First-principles data

HISS predicts that Ga$_4$Au$_7$Y$_3$ in #2 has a density of states within about 0.4 eV of the Fermi level of 0.374 states/eV per atom.
v2-sregTM predicts that the point defect $\mathrm{Ba_{Sr}}$ in SnMg$_4$Sr$_2$Ge$_3$ in #21 (on 1 of 6 sublattice sites) (remark: doubtful) has a density of states within about 0.4 eV of the Fermi level of 0.197 states/eV per atom.
PBEsol predicts that a neutral Pt vacancy in La2PtSi2 in C2/m (30-atom cell) has a density of states within about 0.4 eV of the Fermi level of 0.694 states/eV per atom.
HSE06 predicts that the point defect $\mathrm{Pt_{Ag}}$ (next to 2 Ag and 11 Co) in Ag$_2$NiCo$_5$ in #8 (on 1 of 6 sublattice sites) (remark: doubtful: the cells may be in different spin or electronic states, so their differences needn't come from the stated change) has a density of states within about 0.4 eV of the Fermi level of 0.270 states/eV per atom, a spin polarisation near the Fermi level of -24.98 %, a net spin moment of the cell of 32.52 μB and a largest spin moment on one atom of 2.152 μB.